First-principles data

* Ba2CrN3 (P-1): r2SCAN meta-GGA ν of the strongest IR band 750 1/cm, IIR of the strongest band 1888 km/mol, total infrared intensity 5619 km/mol, highest LO frequency of the IR-active modes 865 1/cm
* monoclinic SrMo2O2(P2O7)2 (P21/c): r2SCAN+U and HSE06 ν of the strongest IR band 962 1/cm, IIR of the strongest band 3423 km/mol, total infrared intensity 22513 km/mol, highest LO frequency of the IR-active modes 1271 1/cm
* tetragonal MgInGaSe4 (I-4): r2SCAN+rVV10 and r2SCAN ν of the strongest IR band 273 1/cm, IIR of the strongest band 511 km/mol, total infrared intensity 1523 km/mol, highest LO frequency of the IR-active modes 312 1/cm
* alpha-ZnP2O6: r2SCAN meta-GGA ν of the strongest IR band 885 1/cm, IIR of the strongest band 1509 km/mol, total infrared intensity 6690 km/mol, highest LO frequency of the IR-active modes 1339 1/cm
* Gd2Cu(SO4)2(TeO3)2 (P-1): r2SCAN and HSE06 ν of the strongest IR band 1187 1/cm, IIR of the strongest band 2395 km/mol, total infrared intensity 14897 km/mol, highest LO frequency of the IR-active modes 1249 1/cm
* orthorhombic MgInTiS4 (Imma): r2SCAN+U and HSE06 ν of the strongest IR band 218 1/cm, IIR of the strongest band 543 km/mol, total infrared intensity 3459 km/mol, highest LO frequency of the IR-active modes 406 1/cm
* monazite LaCrO4: r2SCAN+U and HSE06 ν of the strongest IR band 710 1/cm, IIR of the strongest band 1255 km/mol, total infrared intensity 5726 km/mol, highest LO frequency of the IR-active modes 940 1/cm
* rhombohedral InAl3(BO3)4 (R32): r2SCAN meta-GGA ν of the strongest IR band 1284 1/cm, IIR of the strongest band 9240 km/mol, total infrared intensity 17852 km/mol, highest LO frequency of the IR-active modes 1453 1/cm
* rhombohedral SrGa2Sb2O7 (R32): r2SCAN meta-GGA ν of the strongest IR band 618 1/cm, IIR of the strongest band 2477 km/mol, total infrared intensity 6742 km/mol, highest LO frequency of the IR-active modes 910 1/cm
* cubic Cs2KCuF6 (Fm-3m): r2SCAN and HSE06 ν of the strongest IR band 465 1/cm, IIR of the strongest band 991 km/mol, total infrared intensity 1601 km/mol, highest LO frequency of the IR-active modes 509 1/cm
* tetragonal Mg14CoFeO16 (P4/mmm): r2SCAN+U and HSE06 ν of the strongest IR band 390 1/cm, IIR of the strongest band 9832 km/mol, total infrared intensity 19216 km/mol, highest LO frequency of the IR-active modes 704 1/cm
* GaCrSbO6 (P42nm): r2SCAN+U and HSE06 ν of the strongest IR band 460 1/cm, IIR of the strongest band 3105 km/mol, total infrared intensity 10886 km/mol, highest LO frequency of the IR-active modes 806 1/cm